Computed values

## (V_N + F) near the interface of Al₀.₂₅Ga₀.₇₅N(0001) with overlying Al₂O₃, depth 1.5 Å in the Al₀.₂₅Ga₀.₇₅N, Ga-polar (0001) face against Al₂O₃, interface 1
HSE06 results
remark: one site in one model; shallow levels aren't counted
lowest-energy charge state with the Fermi level at the Al₀.₂₅Ga₀.₇₅N valence band edge: 2 e
stable charge state for the Fermi level at the Al₀.₂₅Ga₀.₇₅N conduction band minimum: 0.00 e